Calculated properties

## an O vacancy with added Cl near the interface of amorphous Al2O3 on amorphous SiO2, 1.2 Å into the amorphous Al2O3 from interface 1
HSE06 hybrid DFT results
remark: one site in one model; the glass itself may hold the carrier; includes a wider rearrangement of the stack; this method missed its lab check
(+1/-1) charge transition level above the a-Al2O3 VBM: 4.51 eV